Calculated properties

compound; symmetry; system; method; remark; result
intermetallic Al8Mo3; C2/m; O(i)–Vac(Al) pair, Al(4i) vacancy, first neighbor Mo at 2.55 Å, β = 101°; PBEsol + defect scattering theory; "not checked against measurements; only the initial slope, as a whole at.% may add far less; may not be converged with the cell's size"; residual resistivity in the dilute limit (averaged over directions) 3740 μΩ cm per at.%
PtAl2; Fm-3m; interstitial O next to a vacancy of Al; LAK + defect scattering theory; "not checked against measurements; a host atom left its site as it relaxed; spin-orbit coupling would change it; only metastable, as the same atoms are lower as a pair; another form has nearly the same energy"; residual resistivity in the dilute limit 14.2 μΩ cm per at.%
intermetallic Pd2Al3; P-3m1; N at a vacancy of Pd near Pd on Al's site, on one Al 2d site; r2SCAN + defect scattering theory; not checked against measurements; "residual resistivity in the dilute limit (averaged over directions) 35.4 μΩ cm per at.%; residual resistivity in the dilute limit (along a) 29.2 μΩ cm per at.%; residual resistivity in the dilute limit (along c) 48.0 μΩ cm per at.%"
LaSi2 (lanthanum disilicide); I41/amd; O(i)–Vac(Si) pair; RPBE + defect scattering theory; not checked against measurements; residual resistivity in the dilute limit (averaged over directions) 31.7 μΩ cm per at.%